Computed values

Compound & Symmetry & System & Functional & Result \\
\hline
CoNiSi4 & R-3m, No. 166 & Pt dopant on a Ni site, 1-in-4 replacement & GGA-PBE & lattice constant a 3.841 Å; lattice constant c 18.89 Å; mean distance from the doped site to its 8 nearest neighbours 2.467 Å; change in volume per atom 3.212 % \\
H2LiN & C2, No. 5 & - & GGA-PBE & lattice constant a 7.081 Å; lattice constant b 10.36 Å; lattice constant c 5.007 Å \\